Crystal	Space group	Case	Theory	Remark	Result
gaseous Si(SiMe3)Cl3	-	name: trichloro(trimethylsilyl)silane	B2GP-PLYP-D3(BJ)//ωB97X-D3(BJ)	not checked against measurements	EA_ad 0.37 eV; first VDE of the corresponding monoanion 2.53 eV
ZnSe	F-43m	full screw dislocation, Burgers vector 1/2⟨110⟩, line along ⟨110⟩, lowest core structure found, dipole array with cores 20 Å apart	r2SCAN	the same calculation in HSE06 missed its lab check	highest occupied level relative to the bulk VBM (bulk band gap 1.88 eV) 0.12 eV; LUMO energy above the bulk valence-band edge, with a bulk bandgap of 1.88 eV 1.77 eV
splitting of an adsorbed CCHCHCHCHC molecule into 2 CHCHC adspecies on Ir(111)	-	-	optB88-vdW//rev-vdW-DF2	not checked against measurements	ΔE of reaction with adsorbates at infinite separation 0.59 eV
surface reaction MoO(NH)Cl2(ads) → Mo(NH)Cl2(ads) + O(ads) on the Mo/N-terminated (001) plane of β-Mo2N	-	-	rev-vdW-DF2	this method missed its lab check; the program warned about an electronic state	activation energy (E_a) relative to the adsorbed reactant state 1.78 eV
gaseous [ZnMe(vinyl)]2	-	-	PBE0-D3(BJ)	-	minimum Zn-C distance from the central atom to a ligand 1.929 angstrom; maximum centre–ligand Zn–C bond distance 1.947 angstrom; partial charge on the central Zn from IAO population analysis 1.22 e; Q_Bader of the central Zn 0.86 e; interatomic distance between the two central atoms 3.136 angstrom
gas-phase reaction SiCl3N(CH3)2 → SiCl3NCH3 + CH3	-	-	a collision-limit estimate on ωB97M-V//PBE0-D3(BJ) with Lindemann falloff	not checked against measurements	decadic logarithm of the maximum rate coefficient in s⁻¹ at 300 °C in 100 Pa of N2 -13.7
clean Cu(111)	-	surface Cu atom (bonded to 9 Cu, and to Mo of the adsorbate; 0.1 Å below the adsorbate-free surface's top heavy atom) beside intact adsorbed MoOCl4, coverage 1.14 per nm²	r2SCAN+rVV10	at best metastable, as a reacted form is lower	lower end of the Cu–Cu bond-length range 2.40 angstrom; longest Cu-Cu bond distance 2.55 angstrom; distance from surface Cu to the bonded Mo atom of the adsorbate 3.08 angstrom
a-SiO2 with an OH site density of 4.1 sites/nm²	-	reaction [C4H12NSi]* + Ru(chd)(CO)3 → [C4H12NSi]Ru(chd)(CO)2* + CO (Ru(chd)(CO)3 = tricarbonyl(1,3-cyclohexadiene)ruthenium) at a full inhibitor layer of bis(dimethylamino)dimethylsilane (bound by SiMe2(NMe2)2 + H* → SiC4H12N* + C2H7N; 2.1 per nm²), 1.45 nm² cell, gas at 10 Pa	transition-state theory on rev-vdW-DF2//r2SCAN+rVV10	not checked against measurements; an unconfirmed saddle; one patch of a glass that a learned potential made; the slab has a lower form; with estimated vibrations	E_a(from adsorbed state, 250 °C) in the Arrhenius rate law 1.93 eV; log10 of the rate constant from the adsorbed state in s⁻¹ at 250 °C -4.7; log10(k_rev/s⁻¹) at 250 °C 7.9; decadic logarithm of the reaction probability per incident molecule at 250 °C -17.2
CaZnSi	P63/mmc	r2SCAN structure	PBEsol + Boltzmann transport with a constant relaxation time	the same calculation in r2SCAN missed its lab check on Hall coefficients for a constant mean free path; the mean Hall coefficient's sign depends on the scattering that is assumed	ordinary Hall effect (OHE) coefficient in a weak a-axis magnetic field at 295 K (negative for electrons) 6.74 ×10⁻¹⁰ m³/C; ordinary weak-field Hall coefficient at 295 K with the field along the c axis (negative for electron-like carriers) 97.0 ×10⁻¹⁰ m³/C; ordinary Hall coefficient R_0 in the weak-field limit at 295 K, averaged over directions (negative for electron-like carriers) 36.8 ×10⁻¹⁰ m³/C
amorphous InGaZnO4 (cooled at 3 K/ps)	-	O atom (bonded to 1 Ga and 2 Zn at 1.79 to 1.97 Å), defect-free, quenched sample 8	LAK on r2SCAN geometries	such values missed their lab check; a learned potential made the glass	NQCC C_Q for ¹⁷O 4.54 MHz
hydrogenated amorphous silicon nitride (SiN:H) with 20% H (modelled as Si44N62H26)	-	reaction Si-H + CH3OH → Si-OCH3 + H2 of one molecule with one Si-H bond, at one 1.47 Å bond picked as typical, with the attacked Si bonded to H at 1.47, N at 1.70, N at 1.73 and N at 1.78 Å, and the leaving H to 1 Si, in the product	r2SCAN+rVV10	the glass is a bond-switching model	Si···O separation of the attacked centre and the guest molecule's O 1.63 angstrom
hydroxylated monoclinic ZrO2(-111) facet bearing 4.5 bridging OH groups per square nanometer	-	reaction HfCp2Cl2 → Hf(C5H5)2Cl* + Cl* (HfCp2Cl2 = dichlorobis(cyclopentadienyl)hafnium), 1.33 nm² cell, gas at 10 Pa	transition-state theory on HSE06-D3(BJ)//r2SCAN+rVV10	r2SCAN+rVV10 missed its lab check on sticking probabilities; includes a rearrangement of the surface; the product can fall back, so it assumes a further step that takes 1 s	log10 of the net rate per site in s⁻¹ at 150 °C, for this reaction in the absence of competing ones 3.2; log10 of the net rate per site in s⁻¹ at 250 °C, for this reaction in the absence of competing ones 2.5; log10 of the net rate per site in s⁻¹ at 350 °C, for this reaction in the absence of competing ones 2.0; log10 of the net rate per site in s⁻¹ at 450 °C, for this reaction in the absence of competing ones 0.7